| Formula | Symmetry | System | Method | Result |
|---|---|---|---|---|
| O4TaW | Cmmm | - | LAK | density of states within about 0.2 eV of the Fermi energy 0.387 states/eV per atom |
| MoSi | P213 | - | r2SCAN+rVV10 | density of states within about 0.2 eV of the Fermi energy 0.622 states/eV per atom |
| CrFeCo2N4 | Cm | -0.5% biaxial strain in the (001) plane | r2SCAN meta-GGA | density of states within about 0.2 eV of the Fermi energy 0.686 states/eV per atom; E_strained − E_unstrained 0.490 meV/atom; mean in-plane stress σ∥ (positive = tensile) -1.368 GPa |
| Ga2PSb | P4/mmm | - | r2SCAN meta-GGA | density of states within about 0.2 eV of the Fermi energy 0.512 states/eV per atom; average band velocity magnitude at EF 8.293 10⁵ m/s |